DFT results

DFT-r2SCAN run on Mn2Co21B6 (Fm-3m, no. 225), +1.5% biaxial strain in the (001) plane (remark: doubtful) finished: energy relative to the unstrained cell = 0.721 meV/atom, mean in-plane stress, positive in tension = 3.843 GPa
MACE-MPA-0 (machine-learned potential) run on TiMoMn4 (F-43m, no. 216), -1.6% biaxial strain in the (001) plane finished: energy relative to the unstrained cell = 4.899 meV/atom, mean in-plane stress, positive in tension = -3.965 GPa